Simulation summary

Within LDA+U, Cs2CoClF5 (space group I4mm) is found to have a magnetization M of 0.56 μ_B/atom.

Within LDA, rhombohedral Al₂Mo₃W₃ (space group R32) is found to have a volume per atom of 14.8 Å^3/atom.